## amorphous gallium zinc oxide with an atomic Ga:Zn ratio of 5:1, metal atom (of those within 4 Å) whose 1s level changes most at an O vacancy (charge +2)
HSE06 ΔSCF on r2SCAN geometries results
remark: not checked against measurements; a learned potential made the glass; without the cell's charged background, about 0.2 eV higher per unit of positive charge; some sites include a lasting rearrangement of the glass
core-level Ga 2p binding-energy shift (relative to its element's mean in the defect-free film, mean over 28 sites where that is Ga): 0.53 eV
core-level Ga 2p binding-energy shift (relative to its element's mean in the defect-free film, lowest of 28 sites where that is Ga): -0.20 eV
core-level Ga 2p binding-energy shift (relative to its element's mean in the defect-free film, highest of 28 sites where that is Ga): 1.29 eV
core-level Ga 2p binding-energy shift (relative to its element's mean in the defect-free film, mean over the 22 sites where it's bonded to 4 O): 0.60 eV
core-level Ga 2p binding-energy shift (relative to its element's mean in the defect-free film, mean over the 5 sites where it's bonded to 5 O): 0.09 eV

## amorphous gallium zinc oxide with an atomic Ga:Zn ratio of 2:1, Ga atom (with a share of the trapped electrons; neighbours O at 1.88, 1.94, 2.11 and 2.24 Å; nearest metal Ga at 2.46 Å; 1.87 Å from the defect) at an O vacancy (charge 0; the missing O was bonded to 3 Ga; nearest metals Ga at 1.5 Å, Ga at 1.9 Å, Ga at 2.2 Å, Ga at 3.1 Å and Zn at 3.4 Å)
HSE06 ΔSCF on r2SCAN geometries results
remark: not checked against measurements; a learned potential made the glass; includes a lasting rearrangement of the glass
core-level Ga 2p binding-energy shift (relative to its element's mean in the defect-free film): -0.47 eV

## amorphous indium gallium oxide with an atomic In:Ga ratio of 1:5, Ga atom (neighbours O at 1.79, 1.85 and 2.00 Å; H at 1.52 Å; nearest metal Ga at 3.18 Å; 1.52 Å from the defect) at an O vacancy holding one H (charge -1; as H on metal; the missing O was bonded to 1 In and 2 Ga; nearest metals Ga at 1.8 Å, In at 2.1 Å, Ga at 2.1 Å, Ga at 3.4 Å and Ga at 3.6 Å)
r2SCAN ΔSCF results
remark: not checked against measurements; a learned potential made the glass; metals trap two of the electrons, and in HSE06 such forms are almost never as stable as charge +1; without the cell's charged background, about 0.2 eV higher per unit of positive charge
core-level Ga 2p binding-energy shift (relative to its element's mean in the defect-free film): -0.98 eV